DFT results

DFT (r2SCAN) gives Ag1 Sb1 Se1 in C2/m a mean distance between the selenium site and the 5 closest atoms of 2.833 Å.